Q: What does r²SCAN give for Fe dissolved in Ni₂Al₃ (space group P3̄m1, No. 164) (rich limits set by the pure elements or spontaneous vacancies, ignoring other compounds) (remark: this method missed its lab check; this route is in doubt)?
A: The Ni-rich equilibrium activation enthalpy of diffusion via V_Ni, with its most stable site as the zero of energy is 5.47 eV and the activation energy for Ni-vacancy-mediated diffusion at equilibrium under Al-rich conditions, referenced to the most stable site is 2.86 eV.